formula, symmetry, system, method, remark, result
m-HfO₂, -, "pair made of an O vacancy defect and a F-on-O substitution (Vac_O–F_O), 4-fold Hf-coordinated O site (mean distance 2.20 Å) and 3-fold Hf-coordinated O site (mean distance 2.08 Å), total magnetic moment 1 μB for q = +2 and 0 μB for q = +1, metastable configuration for q = +2", DD-r2SCAN, the pair isn't bound at some charges; such values missed their lab check, "E_rel (q = +2, from the q = +1 geometry) 1.02 eV; Huang–Rhys factor on the q = +2 potential energy surface, starting from the q = +1 structure 31; effective phonon energy ħΩ in charge state +2, along the +2/+1 configuration coordinate 27 meV; E_rel (q = +1, from the q = +2 geometry) 1.03 eV; Huang–Rhys factor on the q = +1 potential energy surface, starting from the q = +2 structure 30; effective phonon energy ħΩ in charge state +1, along the +2/+1 configuration coordinate 28 meV"
alpha-quartz O₂Si, #154, "Os-on-Si substitution (Os_Si), total spin moment of 2 μB in the 0 charge state and 3 μB in the -1 charge state, with a metastable structure in the 0 charge state", HSE06, a lower electronic state was found; such values missed their lab check, "E_rel (q = 0, from the q = -1 geometry) 1.40 eV; Huang–Rhys factor on the q = 0 potential energy surface, starting from the q = -1 structure 37; effective phonon energy ħΩ in charge state 0, along the 0/-1 configuration coordinate 31 meV; E_rel (q = -1, from the q = 0 geometry) 1.41 eV; Huang–Rhys factor on the q = -1 potential energy surface, starting from the q = 0 structure 35; effective phonon energy ħΩ in charge state -1, along the 0/-1 configuration coordinate 33 meV"
β-N₄Si₃, -, "Fe-on-Si substitution (Fe_Si), total magnetic moment 5 μB for q = -1 and 4 μB for q = -2", HISS, such values missed their lab check, "E_rel (q = -1, from the q = -2 geometry) 0.68 eV; Huang–Rhys factor on the q = -1 potential energy surface, starting from the q = -2 structure 7.0; effective phonon energy ħΩ in charge state -1, along the -1/-2 configuration coordinate 87 meV; E_rel (q = -2, from the q = -1 geometry) 0.66 eV; Huang–Rhys factor on the q = -2 potential energy surface, starting from the q = -1 structure 7.0; effective phonon energy ħΩ in charge state -2, along the -1/-2 configuration coordinate 83 meV"
4H-CSi, -, "Hg-on-Si substitution (Hg_Si), at a hexagonal (h) Si lattice site, total spin moment 1 μB in the -1 charge state and 0 μB in the -2 charge state", r2SCAN, such values missed their lab check, "E_rel (q = -1, from the q = -2 geometry) 0.23 eV; Huang–Rhys factor on the q = -1 potential energy surface, starting from the q = -2 structure 4.0; effective phonon energy ħΩ in charge state -1, along the -1/-2 configuration coordinate 43 meV; E_rel (q = -2, from the q = -1 geometry) 0.26 eV; Huang–Rhys factor on the q = -2 potential energy surface, starting from the q = -1 structure 4.5; effective phonon energy ħΩ in charge state -2, along the -1/-2 configuration coordinate 47 meV"